Calculated properties

compound; symmetry; system; method; remark; result
bare wurtzite ZnO(10-10); -; "etch step *ZnF + HF(g) → *ZnF-F + H (on 1 O), where F is shared with Zn (HF splitting its H-F bond; once the site has reacted with 1 HF), 1.34 nm² cell"; rev-vdW-DF2//r²SCAN+rVV10; not checked against measurements; "E_ads of the reactant (negative if bound) -1.00 eV; energy of reaction (infinitely separated reactants to product) -0.93 eV; ΔE_min of the same dissociation, separated reactants → lowest product found, any bonding -1.05 eV"
the gas-phase ligand exchange Pt(CH2CHCH2)2 + SiCl(CH3)3 → Pt(CH2CHCH2)Cl + Si(CH2CHCH2)(CH3)3; -; -; r²SCAN-D4//ωB97X-D3(BJ); "not checked against measurements; part of the path wasn't followed, so the barrier may be higher"; enthalpy change at 298 K from the separated reactants to the singlet activated complex of step 1 of 2 91.3 kJ/mol
monoclinic HfO₂; -; C_O-Nb_Hf associate, charge 0, spin 1/2, on the O site with 4 Hf at a mean 2.20 Å, about C1 symmetry, nucleus: O with 1 Nb at 2.03 Å and 2 Hf at 2.08 to 2.13 Å, 2.73 Å from the atom with the most spin; DFT-HSE06; this charge is never the stable one; "¹⁷O A-tensor eigenvalue of smallest magnitude -3.24 MHz; intermediate-magnitude principal value of the ¹⁷O hyperfine tensor -3.92 MHz; largest-magnitude principal value of the ¹⁷O hyperfine tensor -12.3 MHz; core-polarisation term of the isotropic ¹⁷O HFCC 2.03 MHz"
reaction Mo2N(s) + MoI4(g) → 2 MoI2(s) + MoN(s); -; -; RPBE//rev-vdW-DF2; this method missed its lab check, putting depositions too far uphill; "electronic energy of reaction -1.06 eV; ΔrG at 200 °C, pi = 1 bar for every gas 0.20 eV; ΔrG at 300 °C, pi = 1 bar for every gas 0.45 eV; ΔrG at 400 °C, pi = 1 bar for every gas 0.70 eV"
β-N₄Si₃; -; C_Si-Hf_Si associate, charge -3, spin 1/2, about C1 symmetry, nucleus: Si with 4 N at 1.70 to 1.74 Å, 2.6 Å from the atom with the most spin; r²SCAN on HSE06 geometries; the isotropic part lacks core polarization; "Fermi-contact hyperfine coupling a for silicon-29 -96.0 MHz; A_dip(²⁹Si) (A∥ = A_iso + 2A_dip) -3.88 MHz"
amorphous ZrO2; -; one triplet O2 molecule, at one cell's bottleneck, centred 1.53 Å from the nearest atom of the undisturbed glass, closest contact O to Zr 2.12 Å, at the transition state; r²SCAN+rVV10; "a learned potential made the glass; bonds of the glass change; the search can miss sites where the gas takes an electron or reacts; for the intact gas, which may also react with the glass; the gas reacts beyond the saddle; a lower path may be missing"; "atoms-in-molecules (AIM) net molecular charge -0.23 e; molecular spin population as a fraction of that of the isolated molecule 0.85; guest molecule bond length 1.252 Å; maximum atomic displacement of the glass 0.84 Å; glass deformation energy E_def 2.04 eV; strain energy not recovered on removing the gas 0.16 eV"
the reaction Ru(C6H6)* → Ru* + C6H6* on Al-terminated RuAl(100) precovered with 9.3 Al per nm²; -; 1.07 nm² cell; harmonic transition-state theory on optB88-vdW//rev-vdW-DF2; "the same calculation in rev-vdW-DF2 missed its lab check on clean surfaces' barriers; only an estimate, as no saddle converged"; "log10(kf/s⁻¹) at 200 °C 4.0; log10(kf/s⁻¹) at 300 °C 5.7; log10(kf/s⁻¹) at 400 °C 6.9; log10 of the reverse rate constant in s⁻¹ at 300 °C, per site at unit coverages 9.5"
abstraction Sn(CH₃)₄(g) + CF₃(g) → Sn(CH₂)(CH₃)₃(g) + CHF₃(g); -; -; transition-state theory with Eckart tunneling on r²SCAN-D4//ωB97X-D3(BJ); -; "log10(k∞/cm³ molecule⁻¹ s⁻¹) at 100 °C -15.7; log10(k∞/cm³ molecule⁻¹ s⁻¹) at 200 °C -15.3; log10(k∞/cm³ molecule⁻¹ s⁻¹) at 300 °C -15.0; log10(k∞/cm³ molecule⁻¹ s⁻¹) at 400 °C -14.7"
Pd₂Si; P-62m, #189; zinc diffusion via vacancies, Pd-site species + V_Pd pair, chemical-potential range cut off by elemental precipitation or spontaneous vacancies, stability against other compounds not imposed; RPBE on r²SCAN geometries; "the same calculation in r2SCAN missed its lab check; diffusion in real samples may be far faster"; "Q with thermal equilibrium vacancies (Pd-rich limit) 2.36 eV; Q with thermal equilibrium vacancies (Si-rich limit) 1.37 eV"
fluorinated m-HfO₂(-111) with 18.3 F/nm²; -; "reaction Hf* + F* + Hacnac(g) → Hf(acnac)* + HF(g) (acnac = 4-iminopent-2-en-2-olate) at a top Hf atom (originally bonded to 6 F; already out on the surface, 6.3 Å from its lattice site), with surface reconstruction, 1.31 nm² surface cell"; r²SCAN+rVV10; "not checked against measurements; the surface has many rebuilt forms, and lower ones may exist; the surface is metastable, as it has a lower form"; reaction energy of ligand uptake -0.87 eV
Ti2AlN; P63/mmc; Cr migration by the vacancy mechanism, on Al's site, paired with a vacancy of Al; DFT-r2SCAN; "not checked against measurements; activation energies built on it missed their lab check"; "in-plane migration barrier, (001) plane 0.87 eV; highest saddle-point energy for solute jumps, relative to the most stable solute–vacancy pair 0.76 eV"
cyclopentadienyl tris(dimethylamino)hafnium on the clean Al(111) surface; -; non-dissociative adsorption, θ = 0.91 nm⁻²; r²SCAN+rVV10; -; ΔWF on adsorption -1.63 eV
non-crystalline In-Zn oxide of metal composition In:Zn = 1:3; -; "O atom (bonded to 2 In and 1 Zn; 2.69 Å from the defect) at an O vacancy (charge 0; the missing O was bonded to 3 In and 1 Zn; nearest metals In at 1.8 Å, In at 2.0 Å, Zn at 2.5 Å, In at 2.7 Å and In at 3.5 Å)"; DFT-r2SCAN; "such values missed their lab check; a learned potential made the glass; it may ionize in a larger cell"; "oxygen-17 quadrupolar coupling C_Q -2.64 MHz; asymmetry ηQ of the quadrupole coupling tensor 0.48"
thermal atomic layer deposition of Ni on Ni(111) using Ni(iPr-dad)2 followed by O₂ and then NH₃; -; doses: 10 Pa for 2 s then 100 Pa for 10 s then 100 Pa for 10 s, with 5 s purges, iPr-dad: 1,4-diisopropyl-1,4-diazabutadiene; a mean-field microkinetic model on rev-vdW-DF2 (worse than guessing on published processes); "this model missed its lab check; may miss an oxide, with no Hubbard U; the model has no sink for the precursor's carbon, so any that stays limits growth; saturation is unsure, as dense layers rebuild the surface; self-limited growth"; "net growth per cycle of nickel at a deposition temperature of 300 °C 1.2 atoms/nm²; net growth per cycle of nickel at a deposition temperature of 400 °C 1.5 atoms/nm²"
an extra Ge atom in amorphous Zr2Al2O7; -; mean over cells' lowest sites; r²SCAN+rVV10 on r²SCAN geometries; "not checked against measurements; a learned potential made the glass"; "(4+/2+) CTL above the VBM 2.01 eV; (2+/0) CTL above the VBM 3.08 eV"
borophosphosilicate glass with three B and two P to 14 Si (modelled as Si28B6P4O75); -; reaction Si-O + CH3OH → Si-OCH3 + H-O of one molecule with one Si-O bond, at one 1.64 Å bond picked for a low product, with the attacked Si bonded to 4 O, and the leaving O to 1 P and 1 Si at an angle of 137° to the bond; r²SCAN+rVV10; "this method missed its lab check on reaction energies; the glass is a bond-switching model"; net reaction energy E_rxn (reference: molecule in vacuum and empty glass matrix, negative values favorable) -0.74 eV
antimony-doped cubic SrTiO₃ (space group Pm-3m), 6.25% Ti-site substitution, 1.0×10²¹ cm⁻³; -; periodically repeated neutral dopants, lattice constants fixed at the undoped r2SCAN values, no SOC; LAK on r²SCAN geometries; "not checked against measurements; forms that distort the whole host were lower"; Fermi level relative to the conduction band minimum of the undoped host at the same electron concentration with a jellium background 0.149 eV
AlCo; Pm-3m, #221; randomly distributed Al vacancies, 2.8 per 100 lattice sites, i.e. 6% of the Al sublattice, ferromagnetic initialization, static lattice, directionally averaged, two-current model; PBEsol + Kubo-Greenwood; "the extrapolation to zero broadening is over 20% unsure; spin mixing could raise it"; "residual resistivity ρ0 30.1 μΩ·cm; concentration-normalised residual resistivity of the defects 11 μΩ cm per % of sites"
amorphous In-Zn oxide (In:Zn = 1:2); -; O atom (bonded to 1 In and 3 Zn at 1.91 to 2.26 Å), defect-free, quenched sample 5; LAK on r²SCAN geometries; "such values missed their lab check; a learned potential made the glass"; oxygen-17 quadrupolar coupling C_Q -1.41 MHz
outward diffusion of C at the TiN(100) surface; -; 1.4 C/nm², subsurface (≤ 2.15 Å deep) → surface, most stable site of each; RPBE on rescaled rev-vdW-DF2 geometries; "not checked against measurements; a host atom moved far off its site"; overall barrier height excluding zero-point energy 0.91 eV
InGaZnO₄ (amorphous, low density, 5.53 g/cm³); -; "In atom (neighbours O at 2.08, 2.10 and 2.24 Å; H at 1.68 Å; nearest metal In at 3.37 Å; 1.68 Å from the defect) at an O vacancy with one H 2.4 Å away (charge 0; as H on metal; the missing O was bonded to 2 In and 1 Zn; the metals nearest to the vacant site are In at 1.9 Å, In at 2.3 Å, Zn at 2.4 Å, In at 3.2 Å and Zn at 3.3 Å)"; LAK on r²SCAN geometries; "a learned potential made the glass; this form is never the stable one in HSE06"; "atomic s spin population ρs in the PAW sphere -0.008 electrons; p-electron spin moment of the atom within its PAW sphere -0.001 electrons; d-projected spin population within the atomic PAW sphere 0.007 electrons"
amorphous In-Ga oxide (In:Ga = 1:2); -; Ga atom (bonded to 4 O at 1.81 to 1.90 Å) (the lower in coupling of 2 such), defect-free, quenched sample 6; r²SCAN with semicore states; "such values missed their lab check; a learned potential made the glass"; ⁷¹Ga NMR quadrupolar coupling parameter C_Q -17.9 MHz
(101)-oriented alpha-cristobalite SiO₂ with 4.9 Q3 Si-OH surface sites per nm²; -; band of the antisymmetric Si-Cl stretch of Cl bonded to Si (2 modes per cell) at the reacting site after the step O-H* + Si(nPr)Cl3 → O-SiCl3* + C3H8, cell area 1.6 nm²; DFT-PBEsol; "not checked against measurements; the product may have lower forms; rough, from few k-points"; in-plane IR intensity per cell (x + y) 330 km/mol
non-crystalline In-Zn oxide of metal composition In:Zn = 1:1; -; "Zn atom (bonded to 4 O; 3.18 Å from the defect) at an O vacancy (charge +2; the missing O was bonded to 4 In; nearest metals In at 2.2 Å, In at 2.3 Å, In at 2.4 Å, In at 2.8 Å and Zn at 3.2 Å)"; DFT-r2SCAN; "not checked against measurements; a learned potential made the glass; without the cell's charged background, about 0.2 eV higher per unit of positive charge; with the core hole its sign may differ"; "initial-state Zn 1s core-level shift (CLS) from the mean Zn binding energy in the defect-free film -0.32 eV; initial-state zinc 1s core-electron binding energy minus that of the same atom without the defect 0.03 eV"
zincblende Ge₀.₅Si₀.₅; -; P_Ge defect, ordered approximant, net defect charge +1 e; PBEsol (partly with r²SCAN force constants) + T-matrix; "not checked against measurements; the real, disordered material conducts heat much less well"; lowest phonon resonance frequency (sharp or broad resonance) in the scattering phase shifts 4.4 THz
gaseous WOCl4(C2H4); -; name: tetrachloro(ethylene)oxotungsten; G0W0@ωB97X-D3(BJ)//ωB97X-D3(BJ); not checked against measurements; "binding energy of occupied level 7 counted down from the HOMO, degenerate levels counted once 13.7 eV; binding energy of occupied level 8 counted down from the HOMO, degenerate levels counted once 14.2 eV; binding energy of occupied level 9 counted down from the HOMO, degenerate levels counted once 14.8 eV; binding energy of occupied level 10 counted down from the HOMO, degenerate levels counted once 14.8 eV; binding energy of occupied level 11 counted down from the HOMO, degenerate levels counted once 15.2 eV; binding energy of occupied level 12 counted down from the HOMO, degenerate levels counted once 15.6 eV"
HfO₄Si; I4₁/amd, #141; B_Si-Y_Hf associate, charge -1, spin 1/2, about Cs symmetry, nucleus: O with 1 B at 1.49 Å and 2 Hf at 2.21 to 2.45 Å, 2.04 Å from the atom with the most spin; r²SCAN on HSE06 geometries; in a test radical the isotropic part was over 25% off the all-electron value; "Fermi contact hyperfine coupling a_iso of ¹⁷O -86.6 MHz; axial component of the ¹⁷O hyperfine tensor, (A∥ − A_iso)/2 -75.4 MHz"
alpha-GaN; -; Cd_Ga-Cd_Ga associate, total magnetization (μB): 2 for q = 0, 1 for q = -1; HISS; this method missed its lab check; "(0/-) CTL above the VBM 0.60 eV; (0/-) CTL below the CBM 3.46 eV"
diamond (C); -; Ag_C defect, charge state +2, total spin 1/2, approximate point group C3v; DD-PBE0 on HSE06 geometries; -; "sum of Ag atomic spin populations 0.14 electrons; sum of C atomic spin populations 0.86 electrons"
the gas-phase protolysis MnCp2 + HCOOH → Mn(HCOO)Cp + CpH; -; -; ωB97M-V//ωB97X-D3(BJ); "this method missed its lab check on transition metals' reaction enthalpies; a ground state's spin is unsure"; "reaction enthalpy ΔHr (298 K) -32.1 kJ/mol; reaction Gibbs free energy (T = 100 °C, p = 1 bar) -39.9 kJ/mol; reaction Gibbs free energy (T = 200 °C, p = 1 bar) -42.1 kJ/mol; reaction Gibbs free energy (T = 300 °C, p = 1 bar) -44.4 kJ/mol; reaction Gibbs free energy (T = 400 °C, p = 1 bar) -46.7 kJ/mol"
ordered ZnSe₀.₂₅S₀.₇₅; P-43m, #215; Mo_Zn defect, ordered alloy; DFT-HSE06; -; PL band width W(300 K) for hole capture by the 0 state 0.33 eV
Mo_Ni at the CSL interface between NiAl(110) and bcc Ta(110); -; 0.70 nm² of interface per solute atom, supercell with 2:3 surface cells, rotation angle 0°, in-plane strains in Ta of 0.1% and 0.1%; DFT-PBEsol; "the same calculation in r2SCAN missed its lab check; an idealized interface, with no sites tried inside the Ta; the conductor would break within itself first"; Rice-Wang change in work of separation per solute atom, solute on the NiAl fracture surface (negative if embrittling) 0.70 eV